- SrZn2As2 in P-3m1, #164: DFT-r2SCAN net magnetization 0.00 μB/atom
- Ho2Rh3Ge in R-3m, #166: DFT-r2SCAN (remark: 4f moments left out) net magnetization 0.00 μB/atom
- Pd6Ga2S9 in F222, #22: DFT-r2SCAN net magnetization 0.00 μB/atom
- YTaRu3OsSn2 in Pmm2, #25: DFT-r2SCAN net magnetization 0.00 μB/atom
- GeB4Se4 in I-4: r2SCAN+rVV10 net magnetization 0.00 μB/atom
- RbBa4Zr4N8F in I4/mmm, #139: DFT-r2SCAN net magnetization 0.00 μB/atom
- Tl2Ta2Si3O12 in P213, #198: DFT-r2SCAN net magnetization 0.00 μB/atom
- CsSbTe4 in P21/c, #14: r2SCAN+rVV10 net magnetization 0.00 μB/atom
- K2PdTe in Cmcm, #63: r2SCAN+rVV10 net magnetization 0.00 μB/atom
- HfZrOs2Sb2 in P-4m2, #115: DFT-r2SCAN net magnetization 0.00 μB/atom
- Hf3ZrNb2Al2 in Pm, #6: DFT-r2SCAN net magnetization 0.00 μB/atom
- Mg2ZnS3 in Cmc21, #36: HSEsol net magnetization 0.00 μB/atom
- Sc3BiN in Pm-3m, #221: DFT-PBEsol net magnetization 0.00 μB/atom
- Ba2Mg3PbSb3 in P-3m1, #164: DFT-r2SCAN net magnetization 0.00 μB/atom
- Be2Ga4Sn2SiO14 in P31, #144: DFT-HSE06 net magnetization 0.00 μB/atom
- NbMoO4 in P2/c, #13: r2SCAN+U net magnetization 0.00 μB/atom